First-principles data

Within PBEsol, the (10-11) surface of Nb7Ir6 (R-3m) (13.4 Å film) is found to have a work function φ of 4.50 eV.
Within WC, Pt substituting for Si (PtSi) in alpha-FeSi2 (12.5% Pt) (remark: doubtful: the average over energy may be far from the value at the Fermi level itself, and can even change the other way) is found to have a mean density of states in a window of roughly ±0.4 eV centred on E_F of 0.534 states/eV per atom.
Within r2SCAN+SOC, a neutral Rh-on-Sn antisite defect (RhSn) (site 1 of 3) in Ba2Ir3RhSn4 (P-4m2, No. 115) (30-atom cell, from the pure elements) (remark: doubtful: it includes the strain energy of another functional's geometry) is found to have a formation energy E_f of 1.45 eV.
Within r2SCAN+SOC, a neutral Pd-site vacancy (VPd) (site 5 of 5) in Pd14TiZr (P4/mmm, No. 123) (32-atom cell) is found to have a mean density of states in a window of roughly ±0.4 eV centred on E_F of 0.850 states/eV per atom.
A neutral C interstitial in Yb5Sn3 (I4/mcm) (32-atom cell, Sn-rich) was studied in PBEsol (remark: doubtful: it relaxed to a cell whose proportions differ from the given one's by over 8%), where its formation energy E_f equals 0.94 eV.
Within PBEsol, the (010) surface of KGa (Pnma) (8.9 Å film) is found to have a specific surface energy of 0.48 J m-2.
Within HISS, a (100)-oriented surface of Pt7Rh3 (C2/m, No. 12) (20.6 Å film) is found to have a mean density of states in a window of roughly ±0.2 eV centred on E_F of 0.973 states/eV per atom.
Se8V9 (P1, No. 1) was studied in HSE06, where its theoretical energy gap equals 0.00 eV.
Within BLYP, the (100) surface of HgSn3SbAs (P21/m) (8.7 Å film) (remark: doubtful: it includes the strain energy of another functional's geometry) is found to have a specific surface energy of -0.03 J m-2.
Within r2SCAN+rVV10, a two-dimensional structure of MoPtS6Sn (P312, No. 149) (3 layers) is found to have a mean NN distance of 2.399 Å, a separation of the outermost nuclei along the surface normal of 13.76 Å and a mean layer spacing of 5.548 Å.
A (101)-oriented surface of AuCoSn4 (P4/mmm, No. 123) (14.8 Å film) was studied in HSE06, where its theoretical energy gap equals 0.00 eV.
Cd substituting for Ga in a sheet of HgGaTeI (1 in 9) was studied in LDA (remark: doubtful: the moment doesn't fit the electron count, so bands are partly filled on this k-mesh), where its total magnetization of the cell equals 0.500 μ_B and its maximum atom-resolved spin moment equals 0.105 μ_B.
A (001)-oriented surface of GeScZr (P4/nmm, No. 129) (7.5 Å film) was studied in PBEsol, where its work function φ equals 3.06 eV.
A (110)-oriented surface of IrRhW2 (P4/mmm, No. 123) (3.9 Å film) was studied in r2SCAN (remark: doubtful), where its mean density of states in a window of roughly ±0.2 eV centred on E_F equals 0.862 states/eV per atom.
Within r2SCAN, Co substituting for Cu (CoCu) in Cu2HfSe5Sr2 (C2/m, No. 12) (16.7% Co) is found to have a total magnetization of the cell of 2 μ_B and a maximum atom-resolved spin moment of 1.919 μ_B.
Within HSE06, N2W (Fm-3m, No. 225) is found to have a theoretical energy gap of 0.00 eV.
Within PBEsol, Cs4KCuBi2 (R-3m) is found to have a volume per atom of 43.9 Å^3/atom.
Within PBEsol, NiPdSrZn (R3m, No. 160) (remark: without LO-TO splitting) is found to have a highest-frequency Γ mode without LO–TO splitting of 240 1/cm.
Within r2SCAN, V substituting for Ga in delafossite CuGaO2 (R-3m) (14.3% V) is found to have an a-axis lattice constant of 2.987 Å, a unit-cell parameter c of 17.16 Å, a ⟨d⟩ from the doped site to its 6 NNs of 2.026 Å and a relative change in mean atomic volume of 0.672 %.
Within PET-OMat-S (machine-learned potential), Fe substituting for Ni (FeNi) in CoNi4Pt4 (I4/mmm, No. 139) (1 in 12) is found to have a ΔE_sub of -0.49 eV.
The (110) surface of CoNiCu3 (I4mm) (3.5 Å film) was studied in r2SCAN, where its specific surface energy equals 2.03 J m-2.
Within HSEsol, MgNSc2 (P6_3/mmc, No. 194) is found to have a theoretical energy gap of 0.00 eV.
Within HSE06, the (010) surface of TiIrGe (Pnma) (5.9 Å film) (remark: doubtful: it includes the strain energy of another functional's geometry) is found to have a specific surface energy of 2.06 J m-2.
Bi substituting for Ge (BiGe) in GeSe2 (I-42d, No. 122) (1 in 16) was studied in PET-OMat-S (machine-learned potential), where its ΔE_sub equals 1.05 eV.
Hf2NbTe6 (C2/m, No. 12) was studied in r2SCAN+D3(BJ), where its heat of formation equals -0.78 eV per atom.
The (001) surface of Co2Pt2Ni5 (C2/m) (10.8 Å film) was studied in HISS, where its total magnetic moment per atom equals 1.11 Bohr magnetons per atom.
Within r2SCAN, In2Mg6N (P4/mmm, No. 123) is found to have an a-axis lattice constant of 4.413 Å and a unit-cell parameter c of 8.798 Å.
Within HSEsol+SOC, a (11-20) thin film of BaCu2Si2Sr (about 8 Å thick, with Cs for the outermost Ba) (remark: doubtful: this k-mesh is coarse for a metal) is found to have a work function φ of 3.03 eV.
Within PET-OMat-S (machine-learned potential), Sc6Mn3AlGa2C3 (C2/m) is found to have a shear sound speed (polycrystalline) of 4.215 km s⁻¹ and a θ_D from elastic constants of 560.5 K.
Within HSE06, a (100)-oriented surface of BiCaIO2 (I4mm, No. 107) (8.0 Å film) is found to have a CBM depth below vacuum of 2.69 eV.
Within HSE06, Fe3Ni5Pt2 (P4/mmm, No. 123) is found to have a mean density of states in a window of roughly ±0.2 eV centred on E_F of 0.392 states/eV per atom, a spin polarisation near the Fermi level of -40.07 % and a maximum atom-resolved spin moment of 3.383 μ_B.
Within optB88-vdW, a (110)-oriented surface of Ag3AlAu4 (P4/mmm, No. 123) (10.5 Å film) (remark: doubtful) is found to have a mean density of states in a window of roughly ±0.2 eV centred on E_F of 0.310 states/eV per atom.